Calculated properties

In(NH3)(NH2)F2 [P21/c] was studied in r2SCAN+rVV10, where its atomic volume equals 8.8 Å³ per atom. Within r²SCAN, Nb₆VNi [I4/mmm, tetragonal] is found to have an atomic volume of 16.6 Å³ per atom.